DFT results

a polar o-phase (Pca21) HfO2 (110) film with 8 layers of metal ions and vacuum on both sides (polar axis [001], H2O-covered surfaces (2 H2O/36 Å² each)) was studied in r2SCAN+rVV10 (remark: not checked against measurements), where its average cation Bader charge in cation layer 1 from the surface (averaged over both surfaces) equals 2.66 e, its average cation Bader charge in cation layer 2 from the surface (averaged over both surfaces) equals 2.66 e, its average cation Bader charge in cation layer 3 from the surface (averaged over both surfaces) equals 2.66 e and its average cation Bader charge in cation layer 4 from the surface (averaged over both surfaces) equals 2.66 e.
Within r2SCAN+rVV10, an m-ZrO2 (-101) slab in vacuum (P21/c, 4 cation layers) (no adsorbates) (remark: not checked against measurements; the film left that phase as it relaxed, and what it became depends on the search) is found to have an average cation Bader charge in cation layer 1 from the surface (averaged over both surfaces) of 2.60 e and an average cation Bader charge in cation layer 2 from the surface (averaged over both surfaces) of 2.66 e.
Within r2SCAN+rVV10, a free-standing (-111) film of 2 cation layers cut from monoclinic (P21/c) Hf0.5Zr0.5O2 (Hf and Zr in alternate planes, in-plane lattice relaxed, with areas as cut, bare) (remark: not checked against measurements) is found to have an average Bader charge on the cations of cation plane 1, counting from the surface of higher vacuum energy of 2.63 e and an average Bader charge on the cations of cation plane 2, counting from the surface of higher vacuum energy of 2.63 e.